DFT results

Task: estimate the PBEsol result for rhodium monotelluride (RhTe) [P6₃/mmc] (remark: doubtful).
Answer: mean Fermi velocity 4.735 10⁵ m/s

Q: What does PBEsol give for rock-salt lanthanum antimonide [Fm3̄m]?
A: The mean Fermi velocity is 5.032 10⁵ m/s and the resistivity times mean free path, ρλ (mean over directions) is 96.33 10⁻¹⁶ Ω m².

Q: What does WC give for Al₃Rh [Pm3̄m] (remark: doubtful)?
A: The mean Fermi velocity is 5.976 10⁵ m/s.

Task: estimate the rev-vdW-DF2 result for CsCl-type OsTi (remark: doubtful).
Answer: mean Fermi velocity 6.805 10⁵ m/s

Task: estimate the PW91 result for WSi [Pm3̄m] (remark: doubtful).
Answer: mean Fermi velocity 4.486 10⁵ m/s

Task: estimate the WC result for CsCl-type RuZr ((001) plane strained biaxially by -1.5%) (remark: doubtful).
Answer: mean Fermi velocity 6.270 10⁵ m/s

Q: What does PBE give for InCu₂Au [P3m1] (remark: doubtful)?
A: The mean Fermi velocity is 9.139 10⁵ m/s.

Q: What does PBEsol give for Ti₂NiRh [P4/mmm] (in the unit cell of RhNiAl₂) (remark: doubtful)?
A: The mean Fermi velocity is 3.022 10⁵ m/s.